Computed values

crystal	symmetry	case	method	remark	result
braggite (PdPt₃S₄)	-	neutral Pd-on-S antisite defect (Pd_{S}), 32 atoms per supercell	PBE0	-	computed largest gap near EF 1.592 eV; computed HOMO-LUMO gap 1.592 eV
Mg₂MnGaN₄	Pmn2₁	neutral N monovacancy (V_{N}) (site 3 of 3), supercell size: 32 atoms, reference: pure elements	OFR2	doubtful: it includes the strain energy of another functional's geometry	energy of formation 2.2 eV
Fe3Al	P63/mmc	(10-11) surface, 9.0 Å film	r2SCAN	-	electronic density of states near the Fermi level (within about 0.2 eV) 0.504 states/eV per atom; spin polarization near the Fermi level -36.17 %; largest local spin magnetic moment μ_spin 2.963 Bohr magnetons
GaAl₃P₂As₂	Cmm2	substitutional Sn on the Ga site (Sn_{Ga}), 1 of 4 replaced	LDA	-	computed largest gap near EF 0.972 eV; computed HOMO-LUMO gap 0.000 eV
Cd3ZnTe4	I-42m	Hg substituting for Cd (site 1 of 2), 1 in 12	HSE06	-	computed largest gap near EF 1.499 eV; computed HOMO-LUMO gap 1.499 eV
K₂Sb₂STe₂Se	P1	-	PET-OMat-S (machine-learned potential)	-	arithmetic mean of the Voigt and Reuss shear moduli 5.60 GPa; polycrystalline Young's modulus (Hill) 14.29 GPa; max. Γ phonon freq. (computed cell) 317.5 cm⁻¹; mixing enthalpy with respect to P1 K₂Sb₂SSe₃ and P1 K₂Sb₂STe₃ 12.94 meV/atom; VRH Poisson's ratio 0.276; polycrystalline longitudinal sound velocity 2.200 km/s
Ta4W5Mo	P4/mmm	Zr substituting for Ta (site 1 of 2), 1 in 16	MACE-MPA-0 (machine-learned potential)	-	ΔE_sub 0.9 eV
LiYB₄H₁₆	P4̄2m	neutral interstitial F atom (Fᵢ), 44 atoms per supercell	rev-vdW-DF2	-	M_tot per cell 0.988 Bohr magnetons; largest local spin magnetic moment μ_spin 0.049 Bohr magnetons
GaAl₄P₂As₃	I4̄m2	(100) slab, d_slab = 5.9 Å	HISS	-	computed minimum vertical band gap 1.352 eV
CoPt₃	R3̄m	(112̄0) slab, d_slab = 8.2 Å	SOGGA	-	electronic density of states near the Fermi level (within about 0.2 eV) 1.380 states/eV per atom; spin polarization near the Fermi level -28.43 %; largest local spin magnetic moment μ_spin 2.125 Bohr magnetons
LiBa₂ReN₄	P2₁/m	substitutional Pb on the Ba site (Pb_{Ba}) (4-fold site), 1 of 8 replaced	HSE06	-	computed largest gap near EF 2.894 eV; computed HOMO-LUMO gap 2.894 eV
Mg2La2BiSbO	Cmcm	-	TM	-	computed bandgap 0.0 eV
rocksaline MgMoN₂	-	substitutional Ag on the Mo site (Ag_{Mo}), 1 of 8 replaced	PBEsol+SOC	doubtful: the moment doesn't fit the electron count, so bands are partly filled on this k-mesh	M_tot per cell 1.681 Bohr magnetons; largest local spin magnetic moment μ_spin 0.258 Bohr magnetons; maximum on-site orbital magnetic moment (absolute value) 0.076 Bohr magnetons
AlAsSiS	P3m1	sheet, 2 layers	G0W0+BSE	-	exciton binding energy (lowest direct state) 0.329 eV; energy of the first bright exciton 2.826 eV
Pt9CuZn2	P4/mmm	Ga substituting for Zn, 1 in 8	HISS	-	electronic density of states near the Fermi level (within about 0.4 eV) 0.577 states/eV per atom
delafossite AgAlO₂	R3̄m	substitutional P on the O site (P_{O}), 1 of 26 replaced	PBE0	-	M_tot per cell 1 Bohr magnetons; largest local spin magnetic moment μ_spin 0.382 Bohr magnetons